amorphous Al2O3 bearing 7.2 OH groups per square nanometer, surface Al atom (bonded to 5 O, and to F of the adsorbate; 3.3 Å below the adsorbate-free surface's top heavy atom) beside reacted ClF3 (split into ClFO (with O from the slab, with no bond to the surface) and 2 × F (on Al)), coverage 0.90 per nm² by r²SCAN ΔSCF on r²SCAN+rVV10 geometries (remark: its lab check passed, but had no case like this; one small patch, and a learned potential made the glass; the surface is metastable, as it has a lower form; other products may be lower) → XPS chemical shift of Al 2p3/2 from the substrate component -0.03 eV, initial-state part of BE(Al 2p3/2) − BE(substrate Al 2p3/2) -0.15 eV, core-hole screening contribution to the Al 2p3/2 BE shift relative to the substrate signal 0.12 eV